Calculated properties

r2SCAN gives the (100) surface of FeNi2 in C2/m (ending in FeNi over 2 Ni) a surface energy per unit area of 2.39 J/m^2.
r2SCAN gives the (001) facet of orthorhombic Ho2NiSn6 in No. 65 (outermost layer Ho2Sn2, subsurface NiSn4 and, on the other side, outermost layer NiSn4, subsurface Ho2Sn2) a mean E_surf of 1.08 J/m^2 and an average isotropic surface stress (positive = tensile) of 1.1 N/m.
r2SCAN predicts that a random alloy of SrY0.75Gd1.25O4 in No. 62 has a mean abs. μ_spin in Gd spheres of 6.84 μ_B.
r²SCAN with HSE06 band edges predicts that K replacing Ba in trigonal BaZnO2 (barium zinc oxide) in No. 152 (remark: further charges may be stable) has a number of unpaired spins in charge state 0 of 1 and a number of unpaired spins in charge state -1 of 0.00.
r2SCAN gives the (100) facet of rock salt NaCl in No. 225 (outermost layer NaCl, subsurface NaCl) a direction-averaged surface stress (tensile positive) of 0.5 N/m.
r2SCAN gives the (100) facet of orthorhombic Y5Rh2In4 in No. 55 (outermost layer Y, subsurface In) a workfunction of 3.33 eV.
r²SCAN+rVV10 predicts that the (001) facet of monoclinic TlGaI4 in No. 14 (outermost layer I, subsurface I, from the bulk band edges) has a valence band maximum below the vacuum level of 6.68 eV.
HSE06 gives the (001) surface of CuAl3As2Se2 in P-4m2 (ending in half a plane of Cu over Se, from the bulk band edges) an electron affinity (EA) of 3.42 eV.
r²SCAN with HSE06 band edges gives Mn on Li's site in Li2B6O9F2 in Cc (site 4a at 0 0.04 0, in the growth that favours it most) a formation energy at the VBM for charge state +2 of -4.42 eV, a formation energy at the VBM for charge state +1 of -3.81 eV, a formation energy at the VBM for charge state 0 of 2.03 eV, a formation energy at the VBM for charge state -1 of 7.57 eV, a formation energy at the VBM for charge state -2 of 15.32 eV and a formation energy at the VBM for charge state -3 of 22.67 eV.
r2SCAN predicts that the (20-1) facet of theta-aluminum(III) oxide (outermost layer Al, subsurface O) has a filled surface-state position with respect to the VB maximum of 0.40 eV and a direction-averaged surface stress (tensile positive) of -3.0 N/m.
r²SCAN with HSE06 band edges gives Zn replacing Sc in trigonal FrSc(SeO4)2 in No. 147 (in equilibrium with the phases into which the crystal would decompose) (remark: further charges may be stable) a formation energy at the VBM for charge state 0 of 1.51 eV and a formation energy at the VBM for charge state -1 of 3.40 eV.
r²SCAN with HSE06 band edges gives Si on N's site in Ba3Ir(CN)3 in P63/m (in the growth that favours it most) (remark: further charges may be stable) a formation energy at the VBM for charge state +1 of 3.98 eV and a formation energy at the VBM for charge state -1 of 3.38 eV.
DD-RSH-CAM predicts that a vacancy on the Sr sublattice in monoclinic Sr2GaSiP in No. 11 (site 2e at 0.18 0.25 0.4) (remark: further charges may be stable) has a trap level Et − Ev (+2/0) of 0.02 eV, a trap depth Ec − Et (+2/0) of 0.41 eV, a trap level Et − Ev (0/-2) of 0.36 eV and a trap depth Ec − Et (0/-2) of 0.06 eV.
r²SCAN+rVV10 with HSE06 band edges predicts that a vacancy on the Ge sublattice in monoclinic GeS (germanium(II) sulfide) in No. 11 (remark: The perfect crystal gains by a distortion that a defect or a carrier set off in another calculation, so it is probably unstable at 0 K, and these numbers are for the undistorted form) has a trap level Et − Ev (0/-1) of 0.01 eV, a trap depth Ec − Et (0/-1) of 0.46 eV, a trap level Et − Ev (-1/-2) of 0.03 eV and a trap depth Ec − Et (-1/-2) of 0.44 eV.
r2SCAN predicts that the (10-11) facet of hexagonal ScZrAu2Ga2 in No. 187 (outermost layer Au, subsurface Ga) has a workfunction of 3.90 eV.
HSE06 gives Ba replacing Cs in orthorhombic CsAsSe2 in No. 61 a trap level Et − Ev (+1/0) of 1.48 eV, a trap depth Ec − Et (+1/0) of 0.53 eV, a trap level Et − Ev (0/-1) of 1.68 eV and a trap depth Ec − Et (0/-1) of 0.32 eV.
r²SCAN with HSE06 band edges predicts that C on O's site in Ca3TeO6 in P21/c (site 4e at 0.26 0.73 0.43) has a trap level Et − Ev (+4/+2) of 2.48 eV, a trap depth Ec − Et (+4/+2) of 2.97 eV, a trap level Et − Ev (-1/-2) of 4.45 eV and a trap depth Ec − Et (-1/-2) of 1.00 eV.
r2SCAN gives the (100) surface of Ta2Si in I4/mcm (ending in half a plane of Ta over Si and, on the other side, ending in half a plane of Ta over Ta) a mean E_surf of 3.23 J/m^2 and an average isotropic surface stress (positive = tensile) of 2.2 N/m.
r²SCAN with HSE06 band edges predicts that a Ta-on-Y antisite defect in cubic double perovskite barium yttrium tantalate (remark: The perfect crystal gains by a distortion that a defect or a carrier set off in another calculation, so it is probably unstable at 0 K, and these numbers are for the undistorted form) has a trap level Et − Ev (+2/+1) of 4.60 eV, a trap depth Ec − Et (+2/+1) of 0.36 eV, a trap level Et − Ev (+1/-1) of 4.79 eV and a trap depth Ec − Et (+1/-1) of 0.18 eV.
r²SCAN with HSE06 band edges gives the H interstitial in beta-lithium orthophosphate a ZPL position for hole capture by a center of charge -1 of 4.57 eV, a dFC (hole capture, initial charge state -1) of 2.33 eV, an avg. phonon energy (h⁺ capture at q = -1) of 66 meV, a Huang–Rhys factor (lower bound) for hole capture in the -1 charge state of 35.1, a classical nonradiative hole-trapping barrier (defect charge -1 before capture) of 0.54 eV and a luminescence band maximum for radiative capture of a hole by the defect with charge -1 of 2.24 eV.
r2SCAN gives the (010) surface of Na4AuTl in Fmmm (ending in half a plane of Na2Tl2 over 3 Na) a direction-averaged surface stress (tensile positive) of 0.0 N/m.
r²SCAN on a learned potential's paths gives Lu vacancy (V_Lu) diffusion in tetragonal lutetium digermanate (ion charge: 3, path: the easiest) a migration barrier Em of 2.60 eV.
r²SCAN+rVV10 predicts that the (010) surface of C10H8CdClN3O2 in P-1 (ending in Cl over 2 H, from the bulk band edges) has a valence band maximum below the vacuum level of 6.68 eV.
r²SCAN with HSE06 band edges gives Al replacing Si in orthorhombic BaSi6ON8 in No. 44 (site 4d at 0 0.34 0.46, in the growth that favours it most) (remark: further charges may be stable) a formation energy at the VBM for charge state 0 of 2.13 eV and a formation energy at the VBM for charge state -1 of 3.03 eV.